DFT results

Crystal  Space group  Case  Method  Result
Ba$_{2}$CaWO$_{6}$  No. 12  -  DFT-r2SCAN  static dielectric constant 26.1
Hg$_{3}$VS$_{2}$F$_{6}$  No. 12  calculated at 300 K  r2SCAN+U+rVV10  upper cut-off frequency enclosing 50% of the integrated spectral thermal conductivity κ(ω) for 100 nm grains 34 cm-1; upper cut-off frequency enclosing 90% of the integrated spectral thermal conductivity κ(ω) for 100 nm grains 190 cm-1